non-crystalline Ga-Zn oxide of metal composition Ga:Zn = 1:5, Zn atom (with a share of the trapped electrons; neighbours O at 1.99, 2.15 and 2.16 Å; nearest metal Zn at 2.76 Å; 1.79 Å from the defect) at an O vacancy (charge 0; the missing O was bonded to 4 Zn; nearest metals Zn at 1.5 Å, Zn at 1.8 Å, Zn at 1.9 Å, Zn at 2.5 Å and Zn at 3.3 Å) by LAK on r2SCAN geometries (remark: such values missed their lab check; a learned potential made the glass) => zinc-67 quadrupolar coupling C_Q 19.5 MHz, η_Q 0.76
amorphous In-Zn oxide (In:Zn = 1:2), Zn atom (bonded to 4 O; 2.53 Å from the defect) at interstitial H (charge +1; as a hydroxyl; nearest metals Zn at 2.2 Å, Zn at 2.5 Å, In at 2.6 Å, In at 2.6 Å and In at 2.8 Å) by r2SCAN (remark: such values missed their lab check; a learned potential made the glass) => zinc-67 quadrupolar coupling C_Q -20.2 MHz, η_Q 0.42